Within HSE, HfO6Sn2Sr (space group F-43m, cubic) is found to have a V/N of 13.6 Å³/atom.
Within optB88-vdW, Ge4HfV6Zr (space group Amm2, orthorhombic) is found to have a DOS near EF (about ±0.4 eV) of 0.572 states/eV per atom.
Nb3W7 (space group C2/m, monoclinic) was studied in PET-MAD-S 1.6 (machine-learned potential), where its V/N equals 16.5 Å³/atom.
Within HSE, La3LuO9Sc2 (space group P3m1, trigonal) is found to have a CBM effective mass of 1.61 m_0.
La4O8Pt (space group Cmmm, orthorhombic) (in the La4NiO8 lattice) was studied in r²SCAN, where its avg. NN distance rNN equals 2.140 Å and its avg. NN distance at the Pt site (6 neighbors) equals 1.997 Å.
NbW3Se7Te (space group P3m1) was studied in OFR2, where its DOS near EF (about ±0.4 eV) equals 0.270 states/eV per atom.
Within GGA-PBEsol, As7In8Sb (space group P-4m2, tetragonal) is found to have a formation enthalpy of -0.17 eV per atom.
Within r²SCAN, CrNbW (space group P-4m2, tetragonal) is found to have a DOS near EF (about ±0.4 eV) of 0.925 states/eV per atom.